{"formula": "a single Ta adatom on monolayer h-BN under 1.5% of biaxial tension", "xc": "rev-vdW-DF2", "remark": "the same calculation in r2SCAN+rVV10 missed its lab check on barriers; functionals disagree on its spin", "hopping diffusion barrier E_hop along the lowest-barrier direction [eV]": 0.131}
{"formula": "Nb_2 on β-Si3N4(10-10) (4.5 NH2 nm⁻² and 4.5 NH nm⁻²)", "xc": "r2SCAN+rVV10", "remark": "this method missed its lab check; reactions weren't searched for, so a lower one may exist", "energy of a surface-bond-breaking form relative to the ground-state intact form [eV]": -1.32}
{"formula": "the gas-phase protolysis SiH3N(CH3)2 + (CH3)2NNH2 → SiH3NHN(CH3)2 + HN(CH3)2", "xc": "transition-state theory with Eckart tunneling on PW6B95-D3(BJ)//ωB97X-D3(BJ)", "remark": "the same calculation in ωB97M-V missed its lab check on rates", "decadic logarithm of the reaction rate constant in cm³ per molecule per second at 100 °C in the high-pressure limit": -29.2, "decadic logarithm of the reaction rate constant in cm³ per molecule per second at 200 °C in the high-pressure limit": -26.5, "decadic logarithm of the reaction rate constant in cm³ per molecule per second at 300 °C in the high-pressure limit": -24.7, "decadic logarithm of the reaction rate constant in cm³ per molecule per second at 400 °C in the high-pressure limit": -23.4}
{"formula": "intermediate in the aqueous oxidation of the Si-H bond of Si(SiH3)F2-H (a cluster model of silicon) by peracetic acid with HF", "case": "3 further explicit waters, etchant at 1 mol/L, its parts already together, multistep oxidation; at this point: adduct", "xc": "ωB97M-V/SMD//B3LYP-D4", "Wiberg bond index of the Si–H bond to the leaving group": 0.84, "central Si atomic charge (IAO) [e]": 1.31, "IAO charge on the leaving H [e]": -0.20, "Wiberg bond index of the newly formed Si–O bond": 0.46}
{"formula": "Ge DB backed by three Ge atoms near the Ge(111)/GeO2 interface", "case": "1.0 Å into the Ge from interface 1, total charge 0, reaction: Ge• + H2 → Ge-H + H", "xc": "LC-ωPBE", "remark": "one path at one site in one model; the released atom ends up bonded, not free; may include a change elsewhere in the stack; not checked against measurements", "Ea,rev [eV]": 1.62}
{"formula": "the gas-phase dissociative electron attachment e⁻ + ScCl2(NHtBu) → ScCl(NHtBu) + Cl⁻", "xc": "r2SCAN-D4//ωB97X-D3(BJ)", "remark": "not checked against measurements", "thermodynamic energy threshold E_thr at 0 K [eV]": 1.79}
{"formula": "wurtzite AlN", "sg": "P63mc", "case": "vacancy of Al next to a vacancy of N, net spin 0 μB at charge +2 and 1 μB at charge +1", "xc": "r²SCAN", "remark": "the spin is unsure; may be a broken-symmetry spin state; such values missed their lab check", "luminescence band width at 0 K for capture of an electron by the defect with charge +2 [eV]": 0.44}
{"formula": "W-site-doped 2H-WS2 (P63/mmc) with an atomic ratio Zr/(W + Zr) of 4.17% (7.7×10²⁰ cm⁻³)", "case": "layered bulk, neutral dopants in a periodic supercell, undoped r2SCAN+rVV10 lattice parameters, without SOC", "xc": "HSE06 on r2SCAN+rVV10 geometries", "remark": "not checked against measurements", "height of the conduction valley at 0.25 of the K-to-H distance above the conduction band minimum in the pristine host [eV]": 0.122, "change upon doping in the energy offset from the CBM of the conduction valley at fractional position 0.25 on the path from K to H [eV]": 0.036}
{"formula": "molybdenum monocarbide", "sg": "P-6m2", "case": "indium substituting for molybdenum", "xc": "r²SCAN", "remark": "not checked against measurements", "heat of solution of indium (references: bulk In and bulk Mo) [eV]": 5.16}
{"formula": "HZO", "sg": "Pc", "case": "nitrogen substituting for oxygen, O site, 2 Hf + 2 Zr neighbours at a mean 2.19 Å, net moment 1 μB at charge 0 and 0 μB at charge -1, metastable form at charge 0", "xc": "r²SCAN", "remark": "one charge is never the lowest (negative U); such barriers missed their lab check, and real ones can be far lower", "classical electron capture barrier at charge 0 from the configuration coordinate diagram [eV]": 1.29, "Marcus barrier for electron capture in charge state 0 [eV]": 1.58}
{"formula": "amorphous indium gallium zinc oxide with an atomic ratio of In:Ga:Zn = 3:1:2", "case": "O atom (bonded to 2 In and 2 Zn; to 2 In and 1 Zn without the defect; 2.86 Å from the defect) at an O vacancy holding one H (charge -1; as H on metal; the missing O was bonded to 1 In, 1 Ga and 2 Zn; nearest metals Ga at 2.0 Å, Zn at 2.1 Å, Zn at 2.1 Å, In at 2.5 Å and Ga at 3.3 Å)", "xc": "r²SCAN", "remark": "not checked against measurements; a learned potential made the glass; it may ionize in a larger cell; metals trap two of the electrons, and in HSE06 such forms are almost never as stable as charge +1; without the cell's charged background, about 0.2 eV higher per unit of positive charge; with the core hole its sign may differ", "initial-state O 1s core-level binding energy shift relative to the O average in the defect-free film [eV]": -0.53, "defect-induced initial-state shift in the O 1s binding energy of the same atom [eV]": 0.18}
{"formula": "Ta3N5 glass", "case": "reaction Ta-N + H2 → Ta-H + H-N of one molecule with one Ta-N bond, single representative site, originally r(Ta–N) = 2.18 Å, 6 N on the target Ta, 3 Ta on the leaving N, angles to the bond 92°/95°, molecule alongside prior to reaction", "xc": "r2SCAN+rVV10", "remark": "a learned potential made the glass", "Ta(attacked)–N(leaving) distance [Å]": 2.20, "Ta···H separation of the attacked centre and the guest molecule's attacking atom [Å]": 3.19, "interatomic distance between the reacting molecule's attacking H and the migrating H [Å]": 0.76, "d(N_leaving–H_transferred) [Å]": 2.05}
{"formula": "B on Si's site with added H near the interface of pseudomorphic Si0.75Ge0.25 on Si(001)", "case": "z = 7.6 Å into Si0.75Ge0.25, with z = 0 at interface 1", "xc": "HISS", "remark": "one site in one model; shallow levels aren't counted", "charge state stable throughout the band gap of Si0.75Ge0.25 [e]": 0.00}
{"formula": "Al-doped monoclinic ZrO2 (P21/c) with 12.5% of the cation sites substituted, charge-compensating vacancies on 3.12% of the O sites and the dopants clustered on neighbouring sites", "case": "no applied stress or strain, modeled with a Zr28Al4O62 cell", "xc": "HSE06", "remark": "not checked against measurements", "orientationally averaged ε∞": 4.32}
{"formula": "diamond-cubic Ge", "sg": "Fd-3m", "case": "S on Ge's site next to Sn on Ge's site, net spin 1 μB at charge +1 and 0 μB at charge 0", "xc": "DD-r2SCAN", "remark": "it has rearranged away from the named sites; from an extrapolated curve; such values missed their lab check", "relaxation energy in charge state +1, from the equilibrium geometry of charge state 0 [eV]": 0.63}
{"formula": "amorphous In-Zn-O with In:Zn = 5:1", "case": "O atom (bonded to 4 In; to 3 In without the defect; 3.33 Å from the defect) at an O vacancy holding two H (charge +2; as one H on metal and a hydroxyl; the missing O was bonded to 2 In and 1 Zn; nearest metals Zn at 1.9 Å, In at 2.3 Å, In at 2.5 Å, Zn at 2.7 Å and In at 3.4 Å)", "xc": "r²SCAN", "remark": "such values missed their lab check; a learned potential made the glass", "¹⁷O quadrupole coupling C_Q (eQV_zz/h) [MHz]": -2.21, "EFG asymmetry parameter η": 0.59}
{"formula": "an N dangling bond (backed by three Ga) with S in place of the N near the interface of Al2O3 on GaN(0001)", "case": "1.3 Å into the GaN from interface 2, the N face, (000-1), of GaN against Al2O3", "xc": "r²SCAN", "remark": "one site in one model; not checked against measurements", "passivation reaction energy (negative if exothermic) exchanging atoms with orthorhombic S8 and N2 molecules (Fermi level at mid-gap of GaN) [eV]": -1.56}
{"formula": "hydrogen-covered InN(000-1)", "case": "reaction H* + H* → H2(g) (recombinative desorption) at two neighbouring top atoms (N-H and N-H), H coverage of 3/4 monolayer, surface supercell of 1.30 nm²", "xc": "transition-state theory on rev-vdW-DF2//r2SCAN+rVV10", "remark": "r2SCAN+rVV10 missed its lab check on barriers; a spin crossing wasn't calculated", "log10(k/s⁻¹) at 400 °C": -19.5, "log10(k/s⁻¹) at 550 °C": -13.2, "log10(k/s⁻¹) at 700 °C": -8.9}
{"formula": "the transition state of the gas-phase protolysis MoCl4 + CH3CH2OH → Mo(CH3CH2O)Cl3 + HCl", "case": "triplet path", "xc": "ωB97X-D3(BJ)", "imaginary frequency ν‡ (absolute value) [cm^-1]": 800, "Hirshfeld group charge Q of the atoms originating from the first reactant [e]": -0.10, "total spin population on the atoms of the first reactant": 1.95}
{"formula": "Ge–H oxidation in GeH(SiH3)2–H (SiGe model cluster) by HO2⁻(aq)", "case": "oxidation by a one-step mechanism, 1 mol dm⁻³ etchant, 3 explicit water molecules added", "xc": "ωB97M-V/C-PCM//B3LYP-D4", "remark": "this method missed its lab check; probably too high, as this functional overestimates saddles with a long O-O bond", "GTS − G_reactants (separated reactants) for forming Ge-O and H-O, breaking Ge-H and O-O and transferring H, at 25 °C [kJ/mol]": 141.9}
{"formula": "amorphous indium gallium zinc oxide with an atomic ratio of In:Ga:Zn = 3:1:1", "case": "O atom (bonded to 3 In and 1 Zn; 2.50 Å from the defect) at an O vacancy (charge 0; the missing O was bonded to 2 In and 2 Zn; nearest metals Zn at 1.6 Å, Zn at 1.8 Å, In at 1.8 Å, In at 2.5 Å and Zn at 3.7 Å)", "xc": "LAK on r2SCAN geometries", "remark": "such values missed their lab check; a learned potential made the glass", "¹⁷O quadrupole coupling C_Q (eQV_zz/h) [MHz]": -2.18}
{"formula": "a shorted capacitor of polar (Pca21) Hf0.5Zr0.5O2 (001) between Si-ended CoSi2(001) electrodes", "case": "8 cation planes thick, ordered alloy, fluorite-type CoSi2 strained to fit the film, abrupt single-domain model, polarization counted from cubic fluorite, with 1/2 O removed for each outermost cation at its top interface, polarized away from the top interface", "xc": "RPBE on r2SCAN+rVV10 geometries", "remark": "not checked against measurements; the electrode is strained by up to 5.1%; includes any change in the interface's reconstruction", "uncorrected ΔE_red (stoichiometric → reduced interface, vs. O2 at 0 K) [eV per O removed]": 3.73}
{"formula": "zirconium carbide", "sg": "Fm-3m", "case": "vacancy-mediated bismuth diffusion, occupying the Zr lattice site, associated with a missing Zr atom", "xc": "RPBE on r2SCAN geometries", "remark": "not checked against measurements; an upper bound; a lower path may be missing; activation energies built on it missed their lab check", "activation energy for migration in three dimensions [eV]": 5.68, "highest saddle-point energy for solute jumps, relative to the most stable solute–vacancy pair [eV]": 4.30}
{"formula": "vanadium disilicide", "sg": "P6222", "case": "off-center B on the V site", "xc": "PBEsol", "remark": "not checked against measurements; only metastable, as the same atoms are lower as a pair", "formation energy above that of the most favorable B site, at the Si-rich extreme where the formation energy of a native defect falls to zero [eV]": 0.62}